Computed values

Compound	Theory	Energy relative to the Pm-3m structure [meV/atom]
tetragonal TiPbO3	DFT (PBEsol)	-13.93